| compound | symmetry | system | functional | remark | result | measured |
|---|---|---|---|---|---|---|
| TiTaAl4 | Imma | neutral Ti-on-Ta antisite, 24-atom cell | PBE | - | density of states within about 0.4 eV of the Fermi level 0.470 states/eV per atom | - |
| SnGe<sub>3</sub>Si<sub>8</sub> | P3m1 | neutral Li at an interstitial site (Li<sub>i</sub>), 36-atom supercell, elemental reference states | PBE | - | formation energy 0.33 eV | - |
| Zn<sub>4</sub>MgSSe<sub>4</sub> | R3m | Li on the Zn site (Li<sub>Zn</sub>) (site 2 of 4), on 1 of 12 sublattice sites | PBEsol | - | lattice constant a 3.983 Å; lattice constant c 49.07 Å; mean distance from the doped site to its 4 nearest neighbours 2.480 Å; change in volume per atom 0.324 % | - |
| intermetallic WMo<sub>2</sub> | Fmmm | - | WC | - | density of states within about 0.2 eV of the Fermi level 0.550 states/eV per atom; mean Fermi velocity 7.576 10⁵ m/s | - |
| intermetallic Lu<sub>2</sub>Pd<sub>2</sub>In | P4/mbm | (100) surface plane, slab thickness = 11.3 Å | PBEsol | doubtful | density of states within about 0.2 eV of the Fermi level 0.552 states/eV per atom | - |
| orthorhombic barium chloride | Pnma | - | PBEsol | - | formation energy -2.65 eV per atom | formation enthalpy -860 kJ/mol, or -2.97 eV/atom (standard enthalpy, from Born-Haber cycle data) |
| Nb<sub>6</sub>CN<sub>2</sub> | P-3m1 | - | PBEsol | - | density of states within about 0.4 eV of the Fermi level 0.421 states/eV per atom | - |
| cubic Laves phase Pd<sub>2</sub>Sr | - | Ba on the Sr site (Ba<sub>Sr</sub>), 12.5% Ba doping | PBEsol | - | density of states within about 0.4 eV of the Fermi level 0.443 states/eV per atom | - |
| Fe (iron) | I4/mmm | neutral H at an interstitial site (H<sub>i</sub>), supercell size: 32 atoms | PBE | - | density of states within about 0.4 eV of the Fermi level 1.251 states/eV per atom; spin polarisation near the Fermi level 1.35 %; net spin moment of the cell 0.473 μB; largest spin moment on one atom 1.697 μB | - |
| iridium cobalt nickel silicide (IrCoNiSi<sub>6</sub>) | I4mm | (100) surface plane, slab thickness = 5.8 Å | PBE | - | density of states within about 0.2 eV of the Fermi level 0.400 states/eV per atom | - |
| cadmium zinc selenide (Cd<sub>2</sub>ZnSe<sub>3</sub>) | I-4m2 | (100) surface plane, slab thickness = 6.4 Å | TPSS | doubtful: it includes the strain energy of another functional's geometry | surface energy 0.29 J/m² | - |
| Mo<sub>3</sub>Se<sub>5</sub>Te | Cm | - | PET-OMAD-S+D3(BJ) (machine-learned potential) | - | formation energy -0.62 eV per atom | - |
| ordered PdGe<sub>0.5</sub>Si<sub>0.5</sub> | P2<sub>1</sub> | (100) surface plane, slab thickness = 14.8 Å | PBEsol | - | density of states within about 0.2 eV of the Fermi level 0.374 states/eV per atom | - |
| MoW<sub>2</sub>S<sub>5</sub>Se | Cm | - | LAK | - | calculated smallest direct gap 1.578 eV | - |
| silver iron arsenide (AgFeAs) | P4/nmm | - | MACE-MPA-0 (machine-learned potential) | - | shear modulus (Hill average) 28.72 GPa; Young's modulus (Hill average) 79.26 GPa; elastic constant C11 167.1 GPa; elastic constant C12 77.47 GPa; elastic constant C13 81.72 GPa; elastic constant C33 172.8 GPa | - |
| Ti<sub>2</sub>N<sub>2</sub>O | Cmc2<sub>1</sub> | - | HSE03 | - | calculated band gap 2.95 eV | - |
| potassium mercury oxide (K<sub>2</sub>HgO<sub>2</sub>) | I4/mmm | - | PBE+D3(BJ) | - | calculated band gap 2.21 eV | - |
| tantalum niobium oxide (TaNbO<sub>5</sub>) | Pmn2<sub>1</sub> | (100) surface plane, slab thickness = 7.7 Å | PBE | - | ionization energy 6.33 eV | - |
| ordered AlAs<sub>0.75</sub>P<sub>0.25</sub> | P-43m | - | PBE | doubtful: it includes the strain energy of another functional's geometry | energy of mixing from AlAs and AlP in the F-43m structure 6.477 meV/atom | - |
| InAlBi2 | R-3m | (11-20) surface, 8.5 Å film | LDA | - | calculated band gap 0.00 eV | - |
| gold indium telluride (AuInTe<sub>2</sub>) | R3m | - | PBEsol | - | formation energy -0.12 eV per atom | - |
| LaLuO3 | P3m1 | Sc substituting for Lu, 1 in 6 | MACE-MPA-0 (machine-learned potential) | - | substitution energy 0.50 eV | - |
| indium gallium aluminum arsenide (InGa<sub>2</sub>Al<sub>2</sub>As<sub>5</sub>) | Cm | - | PBE0@PBE | - | calculated band gap 1.81 eV | - |
| TiVO4 | I-4m2 | (100) surface, 3.8 Å film | PET-OMat-S (machine-learned potential) | - | surface energy 0.42 J/m² | - |